With HISS, we obtain for the (110) face of Fe₂Al [#141] (film thickness 5.0 Å) a calculated band gap E_g of 0.0 eV.
With DFT-HSE06, we obtain for the (110) face of TlCu₃S₂ [#12] (film thickness 10.9 Å) a calculated band gap E_g of 1.5 eV.